Simulation summary

Calculations on Si3GeN4O2 (P1) with r2SCAN yield a mean interatomic distance between germanium and its 4 nearest neighbouring atoms of 1.806 Å.
With r²SCAN+rVV10, we obtain for In<sub>4</sub>PbGe<sub>3</sub>Te<sub>4</sub> (Cm) a mean interatomic distance between germanium and its 4 nearest neighbouring atoms of 2.594 Å and a mean interatomic distance between lead and its 4 nearest neighbouring atoms of 2.744 Å.
With HSE06, we obtain for CdAlGeN<sub>3</sub> (P2<sub>1</sub>) a mean interatomic distance between germanium and its 4 nearest neighbouring atoms of 1.861 Å.
Calculations on Sr<sub>2</sub>Ni<sub>2</sub>Ru<sub>2</sub>Si<sub>3</sub>Ge (C2) with r2SCAN yield a mean interatomic distance between germanium and its 4 nearest neighbouring atoms of 2.417 Å and a mean interatomic distance between silicon and its 4 nearest neighbouring atoms of 2.327 Å.
With r2SCAN, we obtain for Sn<sub>7</sub>Ge (Cm) a mean interatomic distance between germanium and its 4 nearest neighbouring atoms of 2.714 Å and a mean interatomic distance between tin and its 4 nearest neighbouring atoms of 2.810 Å.